InAlO3 [Cc] was studied in SevenNet-0 (machine-learned potential), where its energy of formation equals -2.23 eV/atom. L12 NbCo3 [Pm-3m] was studied in PBEsol, where its energy of formation equals -0.21 eV/atom. Experiment gives NbCo3 (phase not stated) a formation enthalpy of -14.1 kcal/mol (298 K). Within LDA, ScInAl2O6 [R3] is found to have an energy of formation of -3.09 eV/atom. Within optB88-vdW, WMoO6 [Pm] (remark: doubtful: it includes the strain energy of another functional's geometry) is found to have an energy of formation of -2.23 eV/atom. Na2Li4CdCl8 [I4/mmm] was studied in PBEsol+D3(BJ), where its energy of formation equals -1.91 eV/atom. Within rev-vdW-DF2, SeS3 [Im-3m] is found to have an energy of formation of 0.23 eV/atom. Within PBE, In3Ga2AlN6 [P3m1] (remark: doubtful: it includes the strain energy of another functional's geometry) is found to have an energy of formation of -0.21 eV/atom. Within PET-OMat-S+D3(BJ) (machine-learned potential), a sheet of Hf2ZrS6 [C2/m] (1 layer) is found to have an energy of formation of -1.60 eV/atom. Al4SbAs2P [P-42m] was studied in PBE, where its energy of formation equals -0.40 eV/atom. A two-dimensional structure of ZrTiSn2Se8 [P2/m] (1L) was studied in PBE+D3(BJ), where its energy of formation equals -0.63 eV/atom. BiInSe3 [R3m] was studied in LDA (remark: doubtful: it includes the strain energy of another functional's geometry), where its energy of formation equals -0.42 eV/atom. Within AM05, TiNbSi4 [Amm2] (remark: doubtful: it includes the strain energy of another functional's geometry) is found to have an energy of formation of -0.62 eV/atom. A two-dimensional structure of MgGe3O4 was studied in SCAN, where its energy of formation equals -1.43 eV/atom. A two-dimensional structure of Sn2SSe3 [Cm] (1L) was studied in TPSS (remark: doubtful: it includes the strain energy of another functional's geometry), where its energy of formation equals -0.40 eV/atom. Within PBE, ZrTiN2 [C2/m] is found to have an energy of formation of -1.71 eV/atom. Sr2TiHfO6 [I4/m] was studied in PBEsol, where its energy of formation equals -3.39 eV/atom.